DFT results

[DFT (PBEsol)] Cu₄Bi₃SbS₈ (Pm, monoclinic): computed band-gap energy = 0.42 eV